First-principles data

* FSG dielectric (SiOF) with [F] = 7 at.% (Si₃₆F₈O₆₈), reaction Si-F + H2S → Si-SH + HF of one molecule with one Si-F bond, at one 1.58 Å bond picked for a low transition state, with the attacked Si bonded to 1 F and 3 O, and the leaving F to 1 Si, in the product: r2SCAN+rVV10 (remark: the glass is a bond-switching model) Si–S_mol distance at the attacked Si 2.11 Å
* V-substituted 2H-MoTe₂ (P63/mmc, 3.12% of Mo replaced, N_V = 4.1×10²⁰ cm⁻³), bulk layered crystal, periodic array of neutral dopants, at the undoped r2SCAN+rVV10 lattice, site symmetry -6m2: r2SCAN+rVV10 (remark: not checked against measurements; the moment in the relaxation may come from a coarse k-mesh) magnetic moment per dopant atom 0.32 μB
* gas-phase conversion of SiCl₂(OCH₃)₂ to SiCl(OCH₃)₃ via protonolysis by CH₃OH with release of HCl: transition-state theory with Eckart tunneling on PBE0-D3(BJ)//ωB97X-D3(BJ) (remark: the same calculation in ωB97M-V missed its lab check on rates; part of the path wasn't followed, so the barrier may be higher) log10 of the bimolecular rate constant in cm³/(molecule·s) at 100 °C (high-pressure limit) -23.8, log10 of the bimolecular rate constant in cm³/(molecule·s) at 200 °C (high-pressure limit) -21.9, log10 of the bimolecular rate constant in cm³/(molecule·s) at 300 °C (high-pressure limit) -20.6, log10 of the bimolecular rate constant in cm³/(molecule·s) at 400 °C (high-pressure limit) -19.7
* an isolated pair of neutral Tc and Re atoms, lowest electronic state found, spin-unrestricted: scalar-relativistic r2SCAN excess of α over β electrons at an interatomic distance of 1.1 Å 2, excess of α over β electrons at an interatomic distance of 1.2 Å 2, excess of α over β electrons at an interatomic distance of 1.3 Å 2, excess of α over β electrons at an interatomic distance of 1.4 Å 2, excess of α over β electrons at an interatomic distance of 1.5 Å 2, excess of α over β electrons at an interatomic distance of 1.6 Å 2
* amorphous In-Ga-Zn oxide (In:Ga:Zn = 3:2:1), nearest metal to an H on metal at an O vacancy holding two H (charge 0): HSE06 ΔSCF on r2SCAN geometries (remark: not checked against measurements; a learned potential made the glass; some sites include a lasting rearrangement of the glass) site-averaged Ga 2p CLS (9 Ga sites, site BE minus mean Ga BE in the defect-free film) -0.02 eV, minimum Ga 2p core-level binding-energy shift over 9 Ga sites (relative to the Ga mean in the defect-free film) -0.19 eV, shift in Ga 2p core-electron binding energy (ΔCEBE) from the Ga average of the film without defects, maximum of 9 gallium sites 0.25 eV, 1-standard-deviation spread of the Ga 2p XPS chemical shift over the 9 sites at which that atom is gallium 0.14 eV
* SiH₃CH₃* → SiH₂CH₃* + H* on Ni-precovered, Si-terminated NiSi₂(111) (15.6 Ni/nm²), 1.15 nm² cell: rev-vdW-DF2 (remark: this method missed its lab check on clean surfaces' barriers; it binds differently on the clean surface) ΔETS relative to the clean surface (gas-phase reference for both) -2.03 eV
* niobium adatom on nickel (111): RPBE (remark: the same calculation in r2SCAN+rVV10 missed its lab check on barriers) hopping diffusion barrier E_hop along the lowest-barrier direction 0.109 eV
* CHNH₂ on θ-CuAl₂(101), Al/Cu termination: rev-vdW-DF2 net Bader charge of the adsorbate -1.13 e, adsorption-induced work function shift Δφ for a surface area of 1.41 nm² per adsorbate -0.36 eV, top harmonic vibrational frequency of the adsorbed species 3316 cm^-1
* CoCp(CO)2 adsorbed on Si(111), with one CH3 on each top Si atom, coverage 0.87 per nm², intact: r2SCAN+rVV10 net Bader charge of the adsorbate 0.00 e, VL shift upon adsorption -0.38 eV
* a-InGaO (In:Ga = 1:2), Ga atom (bonded to 5 O; 3.39 Å from the defect) at an O vacancy holding one H (charge -1; as H on metal; the missing O was bonded to 1 In and 3 Ga; nearest metals Ga at 1.4 Å, Ga at 2.0 Å, Ga at 2.3 Å, In at 3.1 Å and Ga at 3.3 Å): r²SCAN (remark: not checked against measurements; a learned potential made the glass; metals trap two of the electrons, and in HSE06 such forms are almost never as stable as charge +1; without the cell's charged background, about 0.2 eV higher per unit of positive charge; with the core hole its sign may differ) initial-state ΔBE(Ga 1s) vs. the Ga mean in the defect-free film -0.57 eV, Ga 1s binding energy shift in the initial-state approximation, relative to the same atom without the defect -0.37 eV
* amorphous 1:4:1 indium-gallium-zinc oxide, In atom (neighbours O at 2.08, 2.16, 2.20, 2.34 and 2.43 Å; H at 1.84 Å; nearest metal Ga at 3.19 Å; 1.84 Å from the defect) at an O vacancy holding one H (charge -1; as H on metal; the missing O was bonded to 1 In, 2 Ga and 1 Zn; nearest metals Zn at 2.1 Å, In at 2.2 Å, Ga at 2.2 Å, Ga at 2.8 Å and Zn at 3.1 Å): r²SCAN (remark: not checked against measurements; a learned potential made the glass; it may ionize in a larger cell; metals trap two of the electrons, and in HSE06 such forms are almost never as stable as charge +1; without the cell's charged background, about 0.2 eV higher per unit of positive charge; with the core hole its sign may differ) initial-state ΔBE(In 1s) vs. the In mean in the defect-free film -0.32 eV, In 1s binding energy shift in the initial-state approximation, relative to the same atom without the defect -0.29 eV
* amorphous Ga-Zn oxide (Ga:Zn = 1:2), O atom (bonded to 4 Zn; 3.60 Å from the defect) at interstitial H (charge +1; as a hydroxyl; nearest metals Zn at 2.3 Å, Zn at 2.4 Å, Ga at 2.5 Å, Zn at 2.5 Å and Zn at 2.5 Å): r²SCAN (remark: such values missed their lab check; a learned potential made the glass) nuclear quadrupole coupling constant C_Q of ¹⁷O 1.40 MHz, electric field gradient asymmetry parameter 0.69
* bare (111) face of Ir, recoil ejection of Ir from the surface, kick 25° from the outward normal at a random open azimuth to the Ir atom, which has 9 Ir-Ir bonds to the surface and is outermost, 0.76 nm² cell at 0 K, one trajectory after a recoil of 12.25 eV: r2SCAN molecular dynamics Ir restoring force (t = 18.33 fs) 2.11 eV/Å, Ir restoring force (t = 34.98 fs) 1.84 eV/Å, Ir restoring force (t = 52.63 fs) 2.69 eV/Å, Ir restoring force (t = 71.57 fs) 3.43 eV/Å, Ir restoring force (t = 95.93 fs) 3.25 eV/Å, Ir restoring force (t = 123.13 fs) 2.78 eV/Å
* densified glassy SiO₂, reaction Si-O + H2 → Si-H + H-O of one molecule with one Si-O bond, at one 1.63 Å bond picked as typical, with the attacked Si bonded to 4 O, and the leaving O to 2 Si at an angle of 131° to the bond: r2SCAN+rVV10 (remark: barely checked against measurements; the glass is a bond-switching model; probably about 0.2 eV too low, to judge by coupled cluster on molecules; a higher saddle may lie on the way) TS energy (relative to the isolated molecule and bare glass) 2.65 eV, E_act with respect to the molecule's most favorable state next to the bond 2.69 eV
* ferroelectric o-phase (Pca21) Hf₀.₅Zr₀.₅O₂ (111) layer between two grounded Ru (0001) contacts, 6 cation planes thick, ordered alloy, hcp Ru strained to fit the film, abrupt single-domain model, polarization counted from cubic fluorite, with Mg in place of all the outermost cations and 1 O removed for each outermost cation at its top interface, polarized away from the top interface: RPBE on r2SCAN+rVV10 geometries (remark: the same calculation in HSE06 missed its lab check) electron barrier Φe at the interface with negative bound polarization charge 2.64 eV, electron SBH at the interface on the head side of the polarization vector 1.75 eV, EF − EV at the interface that the polarisation points away from 1.47 eV, hole barrier height for polarization directed toward the interface 2.36 eV
* amorphous SiCN:H with a hydrogen content of 21 at.% (simulation cell Si₄₆N₃₂C₂₆H₂₈), reaction Si-H + H2 → Si-H + H2 of one molecule with one Si-H bond, at one 1.49 Å bond picked as typical, with the attacked Si bonded to 1 H, 2 N and 1 C, and the leaving H to 1 Si, before the molecule comes: r2SCAN+rVV10 (remark: the glass is a bond-switching model) QTAIM charge of the attacked Si center 2.90 e, q_Bader(leaving H) -0.67 e
* amorphous In-Zn oxide (In:Zn = 1:3), Zn atom (neighbours O at 1.91, 2.00, 2.07 and 2.41 Å; H at 1.65 Å; nearest metal Zn at 2.86 Å; 1.65 Å from the defect) at an O vacancy with one H 3.7 Å away (charge -1; as H on metal; the missing O was bonded to 4 Zn; the metals nearest to the vacant site are Zn at 1.3 Å, Zn at 1.7 Å, Zn at 1.7 Å, Zn at 2.8 Å and In at 3.3 Å): LAK on r2SCAN geometries (remark: such values missed their lab check; a learned potential made the glass; it may ionize in a larger cell; metals trap two of the electrons, and in HSE06 such forms are almost never as stable as charge +1; includes a lasting rearrangement of the glass) ⁶⁷Zn NQCC (C_Q) 18.6 MHz, electric field gradient asymmetry parameter 0.60
* reaction NiCp(NO)* → Ni(cyclo[CCHCHCHCH])(NO)* + H* on Ni-terminated δ-Ni2Si(100) (axes b < a < c) precovered with 4.8 I per nm², 1.05 nm² cell: RPBE//rev-vdW-DF2 Ea,app (from the gas-phase reactant) 1.82 eV
* the gas-phase ligand exchange Ir(hfac)(CO)2 + SiH2Cl2 → IrCl(CO)2 + SiH2ClOC(CF3)(CHC(CF3)(O)), hfac: hexafluoroacetylacetonate: PW6B95-D3(BJ)//ωB97X-D3(BJ) (remark: not checked against measurements; the saddle lies below the separated products) ΔH‡(298 K) relative to separated reactants on the singlet surface 89.6 kJ/mol
* near-interface Si dangling bond with three Si back-bonds at Al₂O₃/Si(001), 0.9 Å into the Si from interface 1, the upper (001) face of Si against Al2O3, total charge -1, reaction: Si-H + H in a bond of the channel → bare Si + H2: HSE06 + transition-state theory with a kT/h prefactor (remark: one path at one site in one model; the atom ends bonded to another, not bare; the bonds that change differ from those named; the products have a lower arrangement; this method missed its lab check) decadic logarithm of the ZPVE-corrected rate constant of the reverse reaction in s⁻¹ at 125 °C 0.0, decadic logarithm of the ZPVE-corrected rate constant of the reverse reaction in s⁻¹ at 400 °C 5.5
* ceria (CeO₂), Sc-for-Ce substitution, net spin 2 μB at charge +1 and 1 μB at charge 0: r2SCAN + one-dimensional multiphonon theory with HSE06 coupling (remark: the same atoms are lower as another defect; the carrier changes its orbital on the way; from an extrapolated curve; such values missed their lab check badly, and real capture can be far faster) direct non-radiative multiphonon capture cross-section for holes at 300 K, defect initially in charge state 0 2e-16 cm²
* Al₄Ca (I4/mmm), O interstitial defect next to a Ca vacancy: r²SCAN Ω_rel (supercell size: 180 sites) -0.4 Å3, shortest defect–Al distance 1.84 Å, O–vacancy-centre distance 2.65 Å
* initially bare a-InGaZnO₄ with 3.4 HCl adsorbed per nm², 1.16 nm² cell: r2SCAN+rVV10 (remark: a rebuilt layer, which a real surface needn't reach; from a provisional projection; one patch of a glass that a learned potential made) mean ICOHP of the intact back bonds to Ga, In, Zn before the modification (surface O bonded to 1 H of the added atoms) -5.16 eV, mean ICOHP of the intact back bonds to Ga, In, Zn after the modification (surface O bonded to 1 H of the added atoms) -3.69 eV
* Cu(111) (clean surface), Cl atom (in Cl4W; bonded to W, and to Cu of the surface; one of 3 alike) of the adsorbed product of the step WCl5 → WCl4* + Cl*, coverage 1.14 per nm²: RPBE ΔSCF on r2SCAN+rVV10 geometries (remark: its lab check passed, but had no case like this; may be in another magnetic state; the product may have lower forms) Cl 2p3/2 BE (vs. EF, one-point calibration to experiment) 198.38 eV
* NH₂/H-terminated GaN(101̄0) (one NH₂ on each surface Ga, one H on each surface N), gain peak (mostly the symmetric C-H stretch of CH3 bonded to Si) in the infrared difference spectrum (after less before, reacting groups only, field normal to the surface, 20 cm-1 line width) of the step N-H* + SiMe3(NMe2) → N-SiMe3* + HNMe2, 1.0 nm² cell: r2SCAN+rVV10 (remark: not checked against measurements; the product may have lower forms) increase in infrared intensity per cell (equivalent single line of the same height) 3.9 km/mol
* H₂O adsorbate on Rh(211) predosed with 1.7 hfac per square nanometre, 1.78 nm² cell, hfac: hexafluoroacetylacetonate: rev-vdW-DF2 (remark: this method missed its lab check on clean surfaces; the layer rearranges into a lower form than its reference; the search may have missed a lower arrangement of the layer) binding energy to the surface (negative if bound) -1.06 eV
* bixbyite In₂O₃, Ti-for-In substitution next to an O interstitial, charge +2, spin 1/2, on the In site with 6 O at a mean 2.19 Å, about C1 symmetry, nucleus: In with 6 O at 2.09 to 2.27 Å, 2.27 Å from the atom with the most spin: r2SCAN on HSE06 geometries (remark: the isotropic part lacks core polarization) Fermi contact hyperfine parameter a of ¹¹⁵In -24.4 MHz, anisotropic ¹¹⁵In hyperfine interaction constant b (A∥ = a + 2b) 0.83 MHz
* HfZrO4 (Pc), Si on Hf's site next to Si on Hf's site, polar orthorhombic phase, Hf and Zr in alternate (001) planes, charge -1, spin 1/2, about C1 symmetry, nucleus: Hf with 7 O at 2.01 to 2.27 Å, 3.42 Å from the atom with the most spin: r2SCAN on HSE06 geometries (remark: hardly checked against measurements for such a metal; this charge is never the stable one; the isotropic part lacks core polarization) ¹⁷⁷Hf Fermi contact hyperfine interaction -15.9 MHz, axial part (A∥ − A_iso)/2 of the ¹⁷⁷Hf hyperfine tensor 2.44 MHz
* the transition state of the gas-phase ligand exchange Rh(CH2CHCH2)(CO)2 + GeH4 → RhH(CO)2 + GeH3CH2CHCH2, singlet path, step 1 of 2: ωB97X-D3(BJ) r(Ge–C) for the bond made in the reaction 3.48 Å, Ge–C Mayer BO (bond made in the reaction) 0.03
* additional Ar atom in a-Ti₃₇Al₂₇C₃₆, in one cell, at the most stable site, with nearby atoms Al 2.62, Ti 2.66, Ti 2.72, Ti 2.80, C 2.81, C 2.97, C 2.97 Å away, without zero-point energy: r²SCAN (remark: not checked against measurements; a site's energy may be too low, if the glass itself settled; a most stable site has a host atom moved to another place, and a lower one may have been missed; a learned potential made the glass) minimum solution energy per Ar atom, referenced to gaseous Ar 3.30 eV
* MoO₂Cl₂ adsorption on the bare tetragonal-phase SrTiO₃(001) slab, TiO₂ termination, coverage 0.83 per nm², intact: rev-vdW-DF2//r2SCAN+rVV10 (remark: not checked against measurements; the real surface's reconstruction is left out; at best metastable, as a reacted form is lower in r2SCAN+rVV10) ΔE_ads (negative means binding) -2.29 eV
* amorphous Ga-Zn oxide (Ga:Zn = 2:1), O atom (neighbours Ga at 1.86 Å (which has 4 O), Ga at 1.87 Å (4 O), Ga at 1.89 Å (5 O)), defect-free, quenched sample 5, 1 eV broadening, energy scale calibrated to ZnO's measured peak: r2SCAN with half a core hole (remark: not checked against measurements; a learned potential made the glass) O K-edge absorption intensity at the top of peak 1 of 2 (as a cross section) 1.25 Mb, oxygen K-edge photoabsorption cross section at peak 2 of 2 1.07 Mb